DFT results

When MoSi4Zr (No. 3) (+1.6% uniaxial strain parallel to [001]) is calculated with DFT (PBEsol), the density of states within about 0.4 eV of the Fermi energy is 0.317 states/eV per atom.